First-principles data

We ran vdW-DF-cx on IrLa₂CaO₆ (R3̄, no. 148) (remark: doubtful: it includes the strain energy of another functional's geometry) and found that its formation energy is -2.8 eV/atom.
We ran DFT-LDA on In₄Fe₄Co₄Zr₃Hf (P4̄3m, no. 215) (remark: doubtful: it includes the strain energy of another functional's geometry) and found that its formation energy is -0.3 eV/atom.
We ran TM on AgGaTe2 (I-42d) and found that its formation energy is -0.2 eV/atom. Measurements on it find a formation enthalpy of -119.6 kJ/mol (298 K, EMF).
We ran SevenNet-0 (machine-learned potential) on Ca2Al3GaB4O14 (R3) and found that its formation energy is -2.8 eV/atom.
When ZnMnLa₂As₂O₂ (P4̄m2, no. 115) is calculated with GGA-PBEsol, the formation energy is -1.9 eV/atom.
When Sb₃Se₄ (P6₃/m, no. 176) is calculated with GGA-PBEsol, the formation energy is -0.1 eV/atom.
We ran BEEF-vdW on CuZnAg₈La₁₀ (I4/mmm, no. 139) (remark: doubtful: it includes the strain energy of another functional's geometry) and found that its formation energy is -0.3 eV/atom.
When Sc2Zn5Pb (Amm2) is calculated with MACE-MPA-0 (machine-learned potential) (remark: doubtful: it relaxed to a cell whose proportions differ from the given one's by over 8%), the formation energy is -0.2 eV/atom.